DFT results

## Cu in #225, H_i-N_i defect pair, supercell of 108 sites, d(H–N) = 2.70 Å, 2 host neighbors in common, CN(H–Cu) = 6, CN(N–Cu) = 6
PBEsol on rescaled r2SCAN geometries results
remark: not checked against measurements
binding energy of the complex (positive if association is favoured): -0.036 eV